Calculated properties

Calculations on Y2PdInGe4 (P4/mmm) with GGA-PBEsol yield an atomic volume of 19.2 Å³/atom.